| crystal | symmetry | system | functional | remark | result |
|---|---|---|---|---|---|
| tetragonal GaCu₂LuS₄ | I4̄ | - | HSE06 | without LO-TO splitting | ω_max(Γ) 345 1/cm |
| rhombohedral ordered Ga₀.₈Al₀.₂P₀.₂Sb₀.₈ | R3m | - | SevenNet-0 (machine-learned potential) | - | lowest zone-center optical phonon frequency (negative if imaginary) 30.60 1/cm |
| monoclinic ordered Sn₀.₇₅Ge₀.₂₅Se | Pm | under uniaxial strain of -2.25% in the [010] direction | r²SCAN+rVV10 | - | volume per atom 26 Å3/atom |
| trigonal CuPt₂LaSi₂ | P3̄m1 | in the LaPt₂PdSi₂ lattice | AM05 | - | density of electronic states g(E) within roughly 0.2 eV on either side of the Fermi level 0.545 states/eV per atom |